{"compound": "BaSiO3", "space_group": "P212121", "method": "DFT-r2SCAN", "net magnetization [μB per atom]": 0.00}
{"compound": "trigonal Pb3TeSe2", "space_group": "P-3m1", "method": "vdW-DF3-opt2", "net magnetization [μB per atom]": 0.00}
{"compound": "orthorhombic NiThGe2", "space_group": "Cmcm", "method": "DFT-r2SCAN", "net magnetization [μB per atom]": 0.00}
{"compound": "PbZrO4", "space_group": "P21212", "method": "DFT-r2SCAN", "net magnetization [μB per atom]": 0.00}
{"compound": "K2U3Te4O18", "space_group": "P-1", "method": "r²SCAN+rVV10", "net magnetization [μB per atom]": 0.00}
{"compound": "β-Zr2N2S", "method": "r²SCAN+rVV10", "net magnetization [μB per atom]": 0.00}
{"compound": "orthorhombic CaTlCl3", "space_group": "Cmcm", "method": "r²SCAN+rVV10", "net magnetization [μB per atom]": 0.00}
{"compound": "rhombohedral InNd2Te", "space_group": "R-3m", "method": "DFT-r2SCAN", "remark": "4f moments left out", "net magnetization [μB per atom]": 0.00}
{"compound": "BaAl4O7", "space_group": "Pnma", "method": "DFT-r2SCAN", "net magnetization [μB per atom]": 0.00}
{"compound": "orthorhombic Pt16WY15P16", "space_group": "Fmm2", "method": "DFT-r2SCAN", "net magnetization [μB per atom]": 0.06}
{"compound": "monoclinic Al2Cu2Se3S", "space_group": "C2", "method": "B3LYP", "net magnetization [μB per atom]": 0.00}
{"compound": "tetragonal Ti4CaSr3O12", "space_group": "P4/mmm", "method": "DFT-HSE06", "net magnetization [μB per atom]": 0.00}
{"compound": "Sc3Fe8Al", "space_group": "R3m", "method": "DFT-r2SCAN", "remark": "the magnetic order is undecided", "net magnetization [μB per atom]": 0.00}
{"compound": "tetragonal V7RuBa24O40", "space_group": "I-4m2", "method": "r²SCAN+U", "net magnetization [μB per atom]": 0.15}
{"compound": "trigonal Pb2K2Ge2O7", "space_group": "P-3", "method": "DFT-r2SCAN", "net magnetization [μB per atom]": 0.00}
{"compound": "Cu2In2Te3S", "space_group": "C2", "method": "DFT-r2SCAN", "net magnetization [μB per atom]": 0.00}
{"compound": "orthorhombic Sn2RhLa3", "space_group": "Pnma", "method": "r²SCAN+rVV10", "net magnetization [μB per atom]": 0.00}
{"compound": "triclinic V2Si4O11", "space_group": "P-1", "method": "r²SCAN+U", "remark": "the magnetic order is undecided", "net magnetization [μB per atom]": 0.00}
{"compound": "half-Heusler NbRuSb", "space_group": "F-43m", "method": "r²SCAN+rVV10", "net magnetization [μB per atom]": 0.00}
{"compound": "hexagonal Sc3CsTe4", "space_group": "P63/mmc", "method": "r²SCAN+rVV10", "net magnetization [μB per atom]": 0.00}
{"compound": "tetragonal HgTl2SiSe4", "space_group": "I-42m", "method": "DFT-r2SCAN", "net magnetization [μB per atom]": 0.00}
{"compound": "CsZnF4", "space_group": "P4/mmm", "method": "DFT-r2SCAN", "net magnetization [μB per atom]": 0.00}
{"compound": "Fe48Sn15As", "space_group": "Fmm2", "method": "DFT-r2SCAN", "net magnetization [μB per atom]": 1.99}
{"compound": "rock-salt BaO", "space_group": "Fm-3m", "method": "r²SCAN+rVV10", "net magnetization [μB per atom]": 0.00}
{"compound": "cubic ordered In0.25Ga0.75N", "space_group": "P-43m", "method": "DFT-r2SCAN", "net magnetization [μB per atom]": 0.00}
{"compound": "orthorhombic Sc5Sb4Se", "space_group": "Immm", "method": "DFT-r2SCAN", "net magnetization [μB per atom]": 0.00}
{"compound": "orthorhombic Na4SiSe4", "space_group": "Pnma", "method": "DFT-r2SCAN", "net magnetization [μB per atom]": 0.00}
{"compound": "monoclinic BaAs2O6", "space_group": "C2/c", "method": "DFT-HSE06", "net magnetization [μB per atom]": 0.00}
{"compound": "Sc2MnFe3", "space_group": "R-3m", "method": "DFT-r2SCAN", "net magnetization [μB per atom]": 0.00}
{"compound": "monoclinic TiSc23Y8O48", "space_group": "P2", "method": "DFT-r2SCAN", "remark": "the magnetic order is undecided", "net magnetization [μB per atom]": 0.01}
{"compound": "tetragonal CuPd2Li", "space_group": "P4/mmm", "method": "DFT-r2SCAN", "net magnetization [μB per atom]": 0.00}
{"compound": "triclinic W5Li7O16", "space_group": "P1", "method": "r²SCAN+U", "net magnetization [μB per atom]": 0.00}